First-principles data

DFT-PBE gives the neutral point defect V_Au in B11 TiAu (simulation box of 32 atoms) a N(E) within ~0.4 eV of E_F of 0.669 states/eV per atom. PET-OMat-S+D3(BJ) (machine-learned potential) gives trigonal ordered InTe0.5S0.5 (P3m1) a formation energy from the elements of -0.40 eV atom⁻¹.